First-principles data

formula; symmetry; case; method; remark; result
Nb₂RbCsN₄; F4̄3m, cubic; -; PBEsol; -; "ν (Hill average) 0.383; isotropic aggregate V_P 5.527 km/s; transverse wave speed c_T in a polycrystalline solid 2.405 km/s; Debye temperature (elastic) 290.3 K"
HgSbTeI (010); Cm, monoclinic; 8.5-Å-thick slab; HISS; -; calculated min. direct gap 1.839 eV
NiGeO₃; R3̄, rhombohedral; -; HISS; -; calculated band-gap energy 5.91 eV
Ru4Ni; Immm; (010) surface, 5.5 Å film; HSE06; -; calculated band-gap energy 0.00 eV
Ir₂Ba; P4₃32, cubic; -; PBEsol; -; mean density of states in a window of roughly ±0.4 eV centred on E_F 0.608 states/eV per atom
Ag₃AsS₄; Pmn2₁, orthorhombic; -; HISS; doubtful; calculated maximum gap around the Fermi energy 2.070 eV
KGeF₃; P2₁/m, monoclinic; -; PBEsol; doubtful; hole effective mass m_h* harmonically averaged over directions 1.603 m₀
Mo7Ag; C2/m; Li substituting for Ag, 1 in 4; r2SCAN+SOC; -; mean density of states in a window of roughly ±0.4 eV centred on E_F 0.664 states/eV per atom